Simulation summary

crystal & symmetry & system & functional & remark & result \\
\hline
Mo1 Ta7 & - & (100)-oriented film, around 9 Å thick, {110} surface in the parent cubic setting & SG4 & - & density of states within about 0.2 eV of the Fermi energy 1.106 states/eV per atom \\
Fe3SnGe & - & (10-11) film, about 8 Å thick (on the ordered crystal's own axes), with Os for the outermost Fe & r2SCAN & - & work function 4.7 eV \\
(1 0 0)-oriented dinickel silicide surface & P4/nmm, no. 129 & film thickness 11.9 Å & r2SCAN+rVV10 & - & surface energy 2.3 J/m^2 \\
Cl6 Fr2 Pt1 & Fm3̄m, no. 225 & - & r2SCAN & - & lattice constant a 10.49 Å \\
(0 1 0)-oriented Cd2 Pb1 Se1 Te2 surface & Cm, no. 8 & film thickness 11.3 Å & r2SCAN & - & ionisation energy 5.1 eV \\
(0 1 0)-oriented Co5 Ir1 surface & Cm, no. 8 & film thickness 7.6 Å & HSE06 & - & work function 4.4 eV \\
Ni2 Sr1 Zn3 & P6/mmm, no. 191 & Pd atom occupying a Ni lattice site, 1 of 12 replaced & PET-OMat-S (machine-learned potential) & - & ΔE_sub -0.8 eV \\
Ta2MoSe4Te2 & P3m1 & Sb substituting for Te (site 2 of 2), 1 in 8 & r2SCAN+rVV10 & - & ΔE_sub 1.2 eV \\
(0 1 0)-oriented Al1 Cu6 Zn5 surface & Cmmm, no. 65 & film thickness 18.9 Å & HSE06 & doubtful: it includes the strain energy of another functional's geometry & surface energy 1.2 J/m^2 \\
C1 Pd2 V2 & R3̄m, no. 166 & neutral B in an interstitial position, 35-atom supercell & r2SCAN+SOC & - & density of states within about 0.4 eV of the Fermi energy 0.807 states/eV per atom \\
Al1 In3 Y12 & P4/mmm, no. 123 & Tl atom occupying an In lattice site (site 2 of 2), 1 of 6 replaced & r2SCAN & - & density of states within about 0.4 eV of the Fermi energy 1.183 states/eV per atom \\
Cu3 K1 P2 Rb2 & R3̄m, no. 166 & - & r2SCAN & - & cell volume per atom 25 Å3/atom \\
(0 1 0)-oriented Ni1 Pd2 Te2 surface & Ibam, no. 72 & film thickness 22.5 Å & PBEsol & - & work function 4.5 eV \\
(101̄0)-oriented iron tetraboride surface & P6₃/mmc, no. 194 & film thickness 4.9 Å & PBEsol & - & work function 4.8 eV \\
B1 C3 Hf4 & Pm3̄m, no. 221 & F atom occupying a B lattice site, 1 of 4 replaced & SevenNet-0 (machine-learned potential) & - & ΔE_sub -3.5 eV \\
(112̄0)-oriented Ge1 Hg1 S1 surface & P3m1, no. 156 & film thickness 8.9 Å & LDA & doubtful: it includes the strain energy of another functional's geometry & surface energy 0.2 J/m^2 \\